Formula; Symmetry; Case; Functional; Remark; Result
silver monofluorophosphate; C2/c; Fe replacing Ag (Fe_{Ag}), Wyckoff position 4e (0, 0.03, 0.25), at the chemical potential limit most favorable to the defect; r2SCAN with HSE06 band edges; further charges may be stable; ΔEf(q = +1) with the Fermi energy at the VBM 0.69 eV
2H-BaNiO3; P63/mmc; F on O's site; r2SCAN with HSE06 band edges; further charges may be stable; "no. of unpaired electrons for defect charge +1 0.00; no. of unpaired electrons for defect charge 0 1"
ScInTe3; Cmc2_1; F replacing Te (F_{Te}), site at 0 0.4 0.69, multiplicity 4, Wyckoff letter a; r2SCAN+rVV10 with HSE06 band edges; -; "ε(0/+1) − Ev 0.20 eV; Ec − ε(0/+1) 0.95 eV; ε(-1/0) − Ev 0.47 eV; Ec − ε(-1/0) 0.69 eV"
Mg0.625Ni0.375S; Fm-3m; random alloy; r²SCAN; -; formation enthalpy -1.17 eV per atom